Simulation summary

[optB88-vdW] Ba1 La2 N2 O2 Sr1 [R3m, no. 160], R3m-type order, 10% pairs of dissimilar atoms (remark: doubtful: it includes the strain energy of another functional's geometry): E − E(R3m order, 40% unlike pairs) = 53.29 meV/atom
[r2SCAN meta-GGA] Al1 As5 B2 Ga2 [R3m, no. 160], R3m-type order, 20% pairs of dissimilar atoms: E − E(R3m order, 40% unlike pairs) = 5.601 meV/atom
[PET-MAD-S 1.6+D3(BJ) (machine-learned potential)] F1 I1 Te1 Zr1 [Pm, no. 6]: E − E(R3m order, 40% unlike pairs) = 20.94 meV/atom
[vdW-DF2] Ge2 Se1 Te1 [Cm, no. 8] (remark: doubtful: it includes the strain energy of another functional's geometry): E − E(R3m order, 40% unlike pairs) = -9.082 meV/atom
[r2SCAN meta-GGA] Bi1 Na1 S2 [Cm, no. 8]: E − E(R3m order, 40% unlike pairs) = 74.35 meV/atom